Simulation summary

cadmium disulfate (CdS2O7) [P2_1/c] by r2SCANh → formation energy -1.42 eV per atom
silver telluride (Ag2Te) [P-3m1] by DFT-PBE → formation energy 0.05 eV per atom [experiment: Ag2Te (P21/c): formation enthalpy = -37.2 kJ/mol (298 K)]
HfZrO4 [Pc] by DFT-r2SCAN → formation energy -3.75 eV per atom
Ca2Bi2O7 [Fd-3m] by DFT-r2SCAN → formation energy -1.84 eV per atom
YBiCl6 [P-6] by r2SCAN+rVV10 → formation energy -1.96 eV per atom
CuCoMnO4 [Imma] by DFT-r2SCAN → formation energy -1.49 eV per atom
LiSiBO4 [I-4] by DFT-r2SCAN → formation energy -2.71 eV per atom
lithium tetrafluoroaluminate (LiAlF4) [P2_1/c] by DFT-HSE06 → formation energy -3.51 eV per atom
CsKLaTaO5 [P4/nmm] by DFT-r2SCAN → formation energy -2.96 eV per atom
HgZn2F6 [Pmn2_1] by DFT-r2SCAN → formation energy -2.24 eV per atom
TmNi3IrB4 [Pmn2_1] by DFT-PBE → formation energy -0.47 eV per atom
RbTeF7 [R3m] by DFT-PBE → formation energy -2.13 eV per atom
Ba4Mn3O9 [Imm2] by DFT-r2SCAN → formation energy -2.61 eV per atom
Sc2Hf2Ru7As6 [Fmmm] by DFT-r2SCAN → formation energy -0.79 eV per atom
Cs5Ni2Au3O10 [P1] by r2SCAN+U → formation energy -1.03 eV per atom
K4Ni3F11 [Cmmm] by r2SCAN+U → formation energy -2.60 eV per atom
RbYCo2O5 [P4/mmm] by r2SCAN+U+rVV10 → formation energy -1.96 eV per atom
CuAlGe2P4 [I-4] by r2SCAN+rVV10 → formation energy -0.29 eV per atom
Mn3SeS2 [Cmc21] by DFT-r2SCAN → formation energy -1.05 eV per atom
Sc2TiRh4Be [P4/mmm], spin polarization neglected by DFT-r2SCAN → formation energy -0.85 eV per atom
CuBO3 [R-3c] by DFT-r2SCAN → formation energy -1.53 eV per atom
La8CoO [P-3m1] by DFT-r2SCAN → formation energy -0.56 eV per atom
Li2Fe4O7 [P-1] by r2SCAN+U → formation energy -1.80 eV per atom
LaMn2Al2 [I4/mmm] by DFT-r2SCAN → formation energy -0.29 eV per atom
Tl2Cd2Te3 [Imm2] by r2SCAN+rVV10 → formation energy -0.42 eV per atom
indium hydroxide (In(OH)3) [Cc] by r2SCAN+rVV10 → formation energy -1.39 eV per atom [experiment: In(OH)3 (Im-3): formation enthalpy = -895 kJ/mol (298 K)]
SiONH [P3_2] by DFT-HSE06 → formation energy -1.55 eV per atom
TcP2O7 [I-42d] by DFT-r2SCAN → formation energy -2.02 eV per atom
cubic CsHgCl3 [Pm-3m] by r2SCAN+rVV10 → formation energy -1.50 eV per atom
Ba2YBiO6 [R-3] by DFT-PBE → formation energy -2.42 eV per atom
BaSrTiO4 [C2/m] by DFT-r2SCAN → formation energy -3.27 eV per atom [experiment: BaSrTiO4 (phase not stated): formation enthalpy = -2276.1 kJ/mol]
silver tetrafluoroaurate (AgAuF4) [P4/mbm] by rev-vdW-DF2 → formation energy -1.14 eV per atom